Computed values

Task: estimate the DFT (LDA) result for Y3Ru2Ni (P4/mmm) (+1% biaxial strain in the (110) plane).
Answer: mean density of states in a window of roughly ±0.2 eV centred on EF 0.423 states/eV per atom, strain energy 2.058 meV atom⁻¹ and average in-plane normal stress (+ tensile, − compressive) 1.798 GPa

Task: estimate the vdW-DF-cx result for the Mg-Ir-Al compound Mg2IrAl3 (R-3m).
Answer: mean density of states in a window of roughly ±0.2 eV centred on EF 0.349 states/eV per atom

Task: estimate the TM result for the cobalt hafnium silicide Co2HfSi2 (I4/mmm) (+1.5% biaxial strain in the (100) plane).
Answer: mean density of states in a window of roughly ±0.2 eV centred on EF 0.443 states/eV per atom, strain energy 6.523 meV atom⁻¹ and average in-plane normal stress (+ tensile, − compressive) 5.343 GPa

Q: What does DFT-HSE06 give for alpha-elemental tantalum (+2% uniaxial strain along [001])?
A: The mean density of states in a window of roughly ±0.2 eV centred on EF is 1.068 states/eV per atom and the average vF is 7.057 10⁵ m/s.

Q: What does DFT (LDA) give for YScCdAg (P4mm)?
A: The mean density of states in a window of roughly ±0.2 eV centred on EF is 1.025 states/eV per atom and the average vF is 2.801 10⁵ m/s.

Task: estimate the HSEsol+SOC result for the Y-Zn-Ga compound Y2ZnGa3 (P3m1).
Answer: mean density of states in a window of roughly ±0.2 eV centred on EF 0.394 states/eV per atom

Q: What does DFT-PBEsol give for the Y-Ga compound YGa3 (Pm-3m)?
A: The mean density of states in a window of roughly ±0.2 eV centred on EF is 0.396 states/eV per atom, the average vF is 7.784 10⁵ m/s, the G_Hill is 43.82 GPa, the Young's modulus (Voigt–Reuss–Hill average) is 110.3 GPa, the elastic stiffness coefficient c11 is 132.8 GPa and the elastic stiffness coefficient c12 is 48.04 GPa.

Q: What does DFT-HSE06 give for orthorhombic tungsten monophosphide?
A: The mean density of states in a window of roughly ±0.2 eV centred on EF is 0.280 states/eV per atom.

Task: estimate the DFT-HSE06 result for the titanium vanadium carbide TiVC (Pmn21).
Answer: mean density of states in a window of roughly ±0.2 eV centred on EF 0.338 states/eV per atom

Q: What does DFT-r2SCAN give for cadmium(II) selenide (Fm-3m) (-1% biaxial strain in the (001) plane)?
A: The mean density of states in a window of roughly ±0.2 eV centred on EF is 0.148 states/eV per atom, the strain energy is 1.939 meV atom⁻¹, the average in-plane normal stress (+ tensile, − compressive) is -1.383 GPa and the average vF is 3.154 10⁵ m/s.

Q: What does DFT-HSE06 give for the Ti-Ru-Pt-Al compound Ti2Ru3PtAl2 (P4/mmm)?
A: The mean density of states in a window of roughly ±0.2 eV centred on EF is 0.155 states/eV per atom.

Task: estimate the v2-sregTM result for gray antimony (Sb) (+3% biaxial strain in the (10-10) plane, other dimensions held).
Answer: mean density of states in a window of roughly ±0.2 eV centred on EF 0.080 states/eV per atom

Task: estimate the DFT-PBEsol result for hexagonal WC (P-6m2) (+3% biaxial strain in the (11-20) plane).
Answer: mean density of states in a window of roughly ±0.2 eV centred on EF 0.139 states/eV per atom, strain energy 50.58 meV atom⁻¹ and average in-plane normal stress (+ tensile, − compressive) 25.31 GPa

Q: What does HLE17 give for Hf2RuN3 (Immm) (on the lattice of Hf2NbN3)?
A: The mean density of states in a window of roughly ±0.2 eV centred on EF is 0.252 states/eV per atom.

Task: estimate the vdW-DF-cx result for PdSnF6 (R-3).
Answer: mean density of states in a window of roughly ±0.2 eV centred on EF 0.870 states/eV per atom

Q: What does SCAN give for the Sc-Ir-Ga-Al compound Sc3IrGa2Al3 (P-62m)?
A: The mean density of states in a window of roughly ±0.2 eV centred on EF is 0.347 states/eV per atom.